Zn₃Al₉S₁₆ [R3m]; r2SCAN; lightness (L*): 47; CIE 1976 a* coordinate: -2; CIE 1976 b* coordinate: -5; chroma C*: 5
HfMn₄Ga [F4̄3m]; r2SCAN; lightness (L*): 82; CIE 1976 a* coordinate: 0.00; CIE 1976 b* coordinate: 7; chroma C*: 7
BaCaSn₃ [Cmcm]; r2SCAN; lightness (L*): 71; CIE 1976 a* coordinate: 3; CIE 1976 b* coordinate: -2; chroma C*: 4
Mg₃Pt₁₂Bi [P4/mmm]; r2SCAN; lightness (L*): 84; CIE 1976 a* coordinate: 0.00; CIE 1976 b* coordinate: 3; chroma C*: 3
Sc6As3TeSe2 [C2/m]; r2SCAN; lightness (L*): 61; CIE 1976 a* coordinate: 0.00; CIE 1976 b* coordinate: -5; chroma C*: 5
Sc₆Ge₂PTe₃ [C2/m]; r2SCAN; lightness (L*): 69; CIE 1976 a* coordinate: 4; CIE 1976 b* coordinate: 3; chroma C*: 5
TiCrGe [I4/mmm]; r2SCAN; lightness (L*): 77; CIE 1976 a* coordinate: 3; CIE 1976 b* coordinate: 6; chroma C*: 7
Zr₅TiN₆ [C2/m]; r2SCAN; lightness (L*): 94; CIE 1976 a* coordinate: -3; CIE 1976 b* coordinate: 16; chroma C*: 16
HfNbC2 [P4/mmm]; r2SCAN; lightness (L*): 64; CIE 1976 a* coordinate: 1; CIE 1976 b* coordinate: -8; chroma C*: 8
LaAuIn₂ [I4/mmm]; r2SCAN; lightness (L*): 86; CIE 1976 a* coordinate: -1; CIE 1976 b* coordinate: 9; chroma C*: 10
Sc₅Rh₆Au [Immm]; r2SCAN; lightness (L*): 74; CIE 1976 a* coordinate: 2; CIE 1976 b* coordinate: 6; chroma C*: 7
SrSc4Cu5 [P4/mmm]; r2SCAN; lightness (L*): 70; CIE 1976 a* coordinate: 6; CIE 1976 b* coordinate: 11; chroma C*: 12
MgAg2Bi [P4/mmm]; r2SCAN; lightness (L*): 87; CIE 1976 a* coordinate: 1; CIE 1976 b* coordinate: 0.00; chroma C*: 1
Fe₂CoGaN [P4/mmm]; r2SCAN; lightness (L*): 73; CIE 1976 a* coordinate: 0.00; CIE 1976 b* coordinate: -1; chroma C*: 1
Y₄GaS₃ [I4/mmm]; r2SCAN; lightness (L*): 69; CIE 1976 a* coordinate: 4; CIE 1976 b* coordinate: 8; chroma C*: 9
MgPd2Sb2 [Pmmn]; r2SCAN; lightness (L*): 77; CIE 1976 a* coordinate: 1; CIE 1976 b* coordinate: 6; chroma C*: 6